We ran r²SCAN+rVV10 on a GaTe/PtSe2 van der Waals heterostructure and found that its binding energy between the layers is 12.9 meV Å⁻², its interface spacing is 3.67 Å and its interface dipole potential step is -0.125 eV.
When InOCl on WS2 is calculated with r²SCAN+rVV10, the binding energy between the layers is 12.0 meV Å⁻², the interface spacing is 3.35 Å and the interface dipole potential step is -0.0136 eV.
When LaOCl on BiTeI is calculated with r²SCAN+rVV10, the binding energy between the layers is 9.92 meV Å⁻², the interface spacing is 3.50 Å and the interface dipole potential step is -0.0185 eV.
When a GeBi2Te4/HfNI van der Waals heterostructure is calculated with r²SCAN+rVV10, the binding energy between the layers is 14.7 meV Å⁻², the interface spacing is 3.78 Å and the interface dipole potential step is 0.108 eV.
We ran r²SCAN+rVV10 on a SnS2/HfNCl van der Waals heterostructure and found that its binding energy between the layers is 12.6 meV Å⁻², its interface spacing is 3.37 Å and its interface dipole potential step is 0.0556 eV.
When a ScOBr/GaSe van der Waals heterostructure is calculated with r²SCAN+rVV10, the binding energy between the layers is 10.1 meV Å⁻², the interface spacing is 3.66 Å and the interface dipole potential step is -0.0129 eV.
When LaOCl on WSe2 is calculated with r²SCAN+rVV10, the binding energy between the layers is 13.1 meV Å⁻², the interface spacing is 3.40 Å and the interface dipole potential step is -0.0726 eV.
We ran r²SCAN+rVV10 on a MoxW1−xS2 (x = 0.75)/PtS2 van der Waals heterostructure and found that its binding energy between the layers is 16.1 meV Å⁻², its interface spacing is 3.39 Å and its interface dipole potential step is -0.00560 eV.
We ran r²SCAN+rVV10 on a WTeS/WTeSe van der Waals heterostructure and found that its binding energy between the layers is 17.8 meV Å⁻², its interface spacing is 3.43 Å and its interface dipole potential step is 0.0572 eV.
We ran r²SCAN+rVV10 on a HfS2/WSe2 van der Waals heterostructure and found that its binding energy between the layers is 15.6 meV Å⁻², its interface spacing is 3.47 Å and its interface dipole potential step is 0.0659 eV.
When a ZrSe2/MoxW1−xSe2 (x = 0.5) van der Waals heterostructure is calculated with r²SCAN+rVV10, the binding energy between the layers is 15.8 meV Å⁻², the interface spacing is 3.45 Å and the interface dipole potential step is 0.0961 eV.
When a CaFI/HfSSe van der Waals heterostructure is calculated with r²SCAN+rVV10, the binding energy between the layers is 11.2 meV Å⁻², the interface spacing is 3.68 Å and the interface dipole potential step is -0.0745 eV.
When a SrFI/GeS van der Waals heterostructure is calculated with r²SCAN+rVV10, the binding energy between the layers is 12.2 meV Å⁻², the interface spacing is 3.52 Å and the interface dipole potential step is -0.138 eV.
We ran r²SCAN+rVV10 on Sb2Te2Se on GeS and found that its binding energy between the layers is 18.2 meV Å⁻², its interface spacing is 3.37 Å and its interface dipole potential step is -0.0500 eV.
When an InOCl/In2Se3-oct van der Waals heterostructure is calculated with r²SCAN+rVV10, the binding energy between the layers is 9.42 meV Å⁻², the interface spacing is 3.42 Å and the interface dipole potential step is -0.0503 eV.
We ran r²SCAN+rVV10 on an AlOCl/PtSe2 van der Waals heterostructure and found that its binding energy between the layers is 11.4 meV Å⁻², its interface spacing is 3.48 Å and its interface dipole potential step is -0.124 eV.